formula & symmetry & system & lab value & functional & result \\
\hline
GaAlO3 & R3m & - & - & DFT (PBE) & energy of formation -1.79 eV per atom \\
B$_4$N$_3$P & No. 38 & - & - & vdW-DF2 & hole mass (harmonic mean over directions) 0.360 m_e \\
RbYCdN2 & Ima2 & - & - & hybrid DFT (HSE06) & theoretical band gap 1.10 eV \\
VPtSi & No. 216 & on the lattice of VCoSi & - & DFT (PBEsol) & mean distance to the nearest neighbour 2.322 Å; mean distance from the Pt site to its 8 nearest neighbours 2.322 Å \\
CsI (cesium iodide) & No. 194 & at 1 GPa & CsI (B2 (CsCl type), Pm-3m): band gap = 6.4 eV (at zero pressure) & PBE+D4 & theoretical band gap 4.02 eV \\
Zr$_5$Al$_2$C$_3$ & No. 166 & -1.6% biaxial strain in the (11-20) plane & - & AM05 & density of states within about 0.2 eV of the Fermi level 0.312 states/eV per atom \\
vanadium dioxide(R) & - & - & a = 4.55, c = 2.86 Å (rutile R, high-temperature phase), density = 4.65 g/cm³ (tetragonal, theoretical density) & DFT (PBEsol) & lattice constant a 4.540 Å; lattice constant c 2.807 Å; density 4.762 g/cm³; mean distance to the nearest neighbour 1.907 Å; shortest distance from O to its first shell of neighbours 1.907 Å; longest distance from O to its first shell of neighbours 1.919 Å \\
SbFe$_7$O$_{12}$ & No. 8 & - & - & DFT (r2SCAN) & largest spin moment on one atom 4.070 μB \\